First-principles data

## an As dangling bond (backed by two Ga and one In) with added H near the interface of Al2O3 on In0.5Ga0.5As(110), 1.0 Å into the In0.5Ga0.5As from interface 2, the lower (110) face of In0.5Ga0.5As against Al2O3
HSE06 results
remark: one site in one model; one charge is only metastable; a lower structure may be missing; this method missed its lab check
0/-1 CTL relative to the In₀.₅Ga₀.₅As VBM: 1.39 eV